Calculated properties

PBE+U run on La2Cu2V3O10 (I4/mmm) finished: largest on-site spin moment = 1.090 μ_B
DFT-PBE run on K4CrPtF12 (R-3m), +0.5% (0001) biaxial strain finished: largest on-site spin moment = 1.605 μ_B, E_strain = 0.053 meV per atom, half-trace of the in-plane stress tensor (compression negative) = 0.131 GPa